Calculated properties

CaPb2SnTe4 in P2/m, neutral Te vacancy (next to 1 Ca, 3 Pb and 2 Sn), 32-atom cell, from the pure elements by r2SCAN+rVV10 (remark: doubtful: it includes the strain energy of another functional's geometry) => E_form 2.62 eV
ordered ScSe0.25S0.75 in Cmmm, sulfur-site bromine (site 1 of 2), 1-in-12 replacement by r2SCAN => density of states within about 0.4 eV of the Fermi energy 0.532 states/eV per atom